DFT results

Crystal & Space group & Case & Functional & Remark & Magnetization M [μB per atom] \\
\hline
Sr2MnZnO2Se2 & Cm & - & N12 & - & 0.0 \\
AgLaCoAl2 & P4/mmm & on the lattice of MgLaCoAl2 & DFT (PBEsol) & - & 0.0 \\
monoclinic Pd2ZrCeSb2 & C2/m & under uniaxial strain of +1.5% in the [11-20] direction & HSE06 hybrid DFT & - & 0.0 \\
triclinic ReCaBr5Cl & P1 & - & r2SCANh & not the ground state & 0.4 \\
tetragonal MnSr2O2F2 & I4/mmm & - & r2SCAN meta-GGA & not the ground state; doubtful: the run may have ended in a false, metastable or unconverged electronic or spin state & 0.4 \\
Cs2PuBr5Cl & Cm & - & PBEsol+U & - & 0.4 \\
VZn3 & Cmcm & - & DFT (PBEsol) & - & 0.2 \\
L21 InPd2Mn & - & at a pressure of 2.5 GPa & HSE06 hybrid DFT & - & 1.2 \\
orthorhombic CoCsS2 & Immm & under uniaxial strain of -3.6% in the [001] direction, other dimensions fixed & DFT (PBEsol) & - & 0.1 \\
tetragonal Al2Ni2CoMo & I4/mmm & - & r2SCAN meta-GGA & - & 0.3 \\
Li2NiO2 & R-3m & - & DFT (PBEsol) & - & 0.4 \\
cubic Ag3CrS4 & P-43m & lattice parameters set to CrAg3Se4 values & HSE06 hybrid DFT & - & 0.2 \\
trigonal V2ZrS4Se2 & P-3m1 & ε_biax = -2.25% in the (0001) plane, all other strains zero & r2SCAN+rVV10 & - & 0.2 \\
tetragonal Rh2FeTa & P4/mmm & lattice parameters set to TaRuRh2 values & PBEsol+SOC & - & 0.5 \\
trigonal Hf2VS3Se3 & P3m1 & lattice parameters set to VPt2S3Se3 values & rVV10+SOC & - & 0.1 \\
B19 TiAu & Pmma & +0.5% biaxial strain in the (001) plane & DFT (PBEsol) & - & 0.3 \\
CoPd8 & I4/mmm & - & DFT-LDA & - & 0.5 \\
CrPt2Ni & P4/mmm & - & HSE06 hybrid DFT & - & 1.2 \\
CoO & R3m & - & HSE06 hybrid DFT & - & 0.0 \\
ilmenite-type sodium manganese trichloride & - & - & PBEsol+SOC & - & 1.0 \\
orthorhombic AlCoRu & Cmcm & ε_biax = -1.6% in the (001) plane & r2SCAN meta-GGA & - & 0.9 \\
cubic CmNi2 & Fd-3m & - & r2SCAN meta-GGA & not the ground state & 2.3 \\
rhombohedral VScO3 & R3c & - & r2SCAN meta-GGA & - & 0.4 \\
cubic RuCo3Sr8 & Pm-3m & lattice parameters set to Sr8RuIr3 values & DFT (PBEsol) & doubtful & 0.1 \\